formula & system & method & remark & oxygen-17 quadrupolar coupling C_Q [MHz] \\
\hline
a-InGaZnO$_{4}$ (cooling rate 270 K/ps) & O atom (bonded to 2 In, 1 Ga and 1 Zn at 1.90 to 2.28 Å), quenched structure 7, no defects & r2SCAN with semicore states & such values missed their lab check; a learned potential made the glass; the sign means little, as η is near 1 & 1.98 \\